{"compound": "ZnWO₄(110) on a LiCoO₂(0001) substrate", "method": "r²SCAN+rVV10", "interfacial work of separation [J/m²]": 0.998, "minimum distance across the interface d_min [Å]": 1.93, "interface dipole (ID) [eV]": 3.14}
{"compound": "I4/mmm In(110) on Cmcm InI(010)", "method": "r²SCAN+rVV10", "remark": "this method failed a lab check: work of separation", "interfacial work of separation [J/m²]": 0.437}
{"compound": "Na(100) on a KF(100) substrate", "method": "r²SCAN+rVV10", "remark": "this method failed a lab check: work of separation", "interfacial work of separation [J/m²]": 0.180}
{"compound": "IrSi(101) on an AlInN₂(010) [wurtzite (10-10)] substrate", "method": "r²SCAN+rVV10", "remark": "this method failed a lab check: work of separation", "interfacial work of separation [J/m²]": 2.40}
{"compound": "Na₂Se(110) on a LaN(100) substrate", "method": "r²SCAN+rVV10", "interfacial work of separation [J/m²]": 0.407, "minimum distance across the interface d_min [Å]": 2.88, "interface dipole (ID) [eV]": 0.158}
{"compound": "Sc₂C(101̄0) on a Ru(101̄1) substrate, fit 3", "method": "r²SCAN+rVV10", "interfacial work of separation [J/m²]": 3.18, "minimum distance across the interface d_min [Å]": 2.08, "interfacial contact potential [eV]": -2.11}
{"compound": "Im-3m Mo(110) on I41/amd ZrSiO4(100), fit 4", "method": "r²SCAN+rVV10", "remark": "this method failed a lab check: work of separation", "interfacial work of separation [J/m²]": 1.35}
{"compound": "Mn₃Ga(112) on a CaGa₄O₇(100) substrate", "method": "r²SCAN+rVV10", "remark": "this method failed a lab check: work of separation", "interfacial work of separation [J/m²]": 1.70}